DFT results

crystal & system & method & remark & result \\
\hline
bilayer of GaSe-type GaInS2 (S-In-Ga-S from the bottom) on GaSe in AbbA CbbC stacking & anion positions in capital letters, lowest plane first, strained to remove the lattice mismatch & LDA & not checked against measurements & absolute VBM position (referenced to the vacuum above) -5.541 eV; vacuum-aligned CBM (top-side vacuum reference) -4.360 eV \\
clean Ag(111) surface after uptake of 3.5 O atoms/nm² & A = 0.86 nm² per surface cell & r2SCAN+rVV10 & from a provisional projection & initial-state average ICOHP of the back bonds to Ag left unbroken, for surface Ag that gains 1 added O neighbours -0.62 eV; ICOHP_avg,after of retained Ag–Ag back bonds for surface Ag coordinated by 1 added O -0.56 eV \\